Simulation summary

Calculations on La2Cu3Zn2 (Cmcm) with r2SCAN yield an unscreened Drude plasma energy of 3.41 eV, a smallest principal value of unscreened ħω_p of 3.03 eV, a lowest volume plasmon energy E_p of 12.27 eV, a LSPR quality factor −ε′/ε″ (λ = 633 nm) of 0.55, a solar absorptance α_s (opaque) of 34 % and a luminous transmittance of a 10 nm thick film of 29 %.

With r2SCAN, we obtain for trigonal HfRu3Ga2 (P-3m1, #164) an elastic stiffness constant C11 of 365 GPa, an elastic stiffness constant C12 of 149 GPa, an elastic stiffness constant C13 of 141 GPa, an elastic stiffness constant C33 of 390 GPa, an elastic stiffness constant C44 of 88.5 GPa and an elastic stiffness constant C14 of 2.1 GPa.

Calculations on Y3RhIr2Zn2In (Amm2) with r2SCAN yield a bulk elastic modulus of 116 GPa.

With r2SCAN, we obtain for tetragonal YCo2SiP (I4mm, #107) an elastic stiffness constant C11 of 292 GPa, an elastic stiffness constant C12 of 64.8 GPa, an elastic stiffness constant C13 of 104 GPa, an elastic stiffness constant C33 of 258 GPa, an elastic stiffness constant C44 of 119 GPa and an elastic stiffness constant C66 of 97.4 GPa.

Calculations on orthorhombic Au14GaSb (Amm2, #38) with r2SCAN yield a Bader partial charge averaged over Au sites of -0.10 e, a Bader partial charge averaged over Ga sites of 0.72 e and a Bader partial charge averaged over Sb sites of 0.62 e.

Calculations on orthorhombic LaAg10Al2 (Fmmm, #69) with r2SCAN yield an E_form of -0.13 eV per atom.

With r2SCAN, we obtain for tetragonal La2Au3GaGe4 (P-4m2, #115) a Ge-4p N(E_F) per eV per Ge atom of 0.23.

With r2SCAN, we obtain for tetragonal Sc4RuGa3 (P4/mmm, #123) an occupation n_3d per Sc atom of 1.9, a centre of gravity of the occupied Sc 3d states with respect to the Fermi energy of -1.94 eV, an occupation n_4d per Ru atom of 7.4, a centre of gravity of the occupied Ru 4d states with respect to the Fermi energy of -2.19 eV, an occupation n_4s per Ga atom of 1.2 and a centre of gravity of the occupied Ga 4s states with respect to the Fermi energy of -6.65 eV.

With r2SCAN, we obtain for Rh8Pt3 (C2/m) a CIE L* of 92, an a* of 0.00, a CIE 1976 b* coordinate of 3 and a C*_ab of 3.

Calculations on tetragonal LaIrPdGa2 (P4/nmm, #129) with r2SCAN yield a real permittivity ε′ at 633 nm of -3.4 and an ε_2 at 633 nm of 15.

With r2SCAN, we obtain for tetragonal FeIr3Al2 (P4/mmm, #123) an E_form of -0.75 eV per atom.

Calculations on hexagonal BaAlSn (P63/mmc, #194) with r2SCAN yield an interband imaginary permittivity ε″ at 3 eV of 15 and an interband imaginary permittivity ε″ at 5 eV of 6.8.

Calculations on monoclinic Ba2Au (C2/m, #12) with r2SCAN+rVV10 yield an ω_p of 2.55 eV, a root-mean-square Fermi velocity of 3.32 ×10⁵ m/s, a resistivity–mean free path product (ρλ) of 27.2 ×10⁻¹⁶ Ω m², a minimum unscreened plasma frequency of 2.11 eV, a Drude plasma energy (maximum over directions) of 3.04 eV and a product of resistivity and electron mean free path along the most favourable axis of 20.2 ×10⁻¹⁶ Ω m².

With r2SCAN+rVV10, we obtain for triclinic SeF (P1, #1) a V/N of 21.0 A^3/atom.

Calculations on orthorhombic FrNiVF6 (Imma, #74) with r2SCAN+U yield a Bader partial charge averaged over Fr sites of 0.96 e, a Bader partial charge averaged over Ni sites of 1.52 e, a Bader partial charge averaged over V sites of 2.13 e and a Bader partial charge averaged over F sites of -0.77 e.

Calculations on tetragonal FeTiO4 (I-4m2, #119) with r2SCAN+U yield an average Bader volume of Fe of 6.9 Å3, an average Bader volume of Ti of 6.9 Å3 and an average Bader volume of O of 13.4 Å3.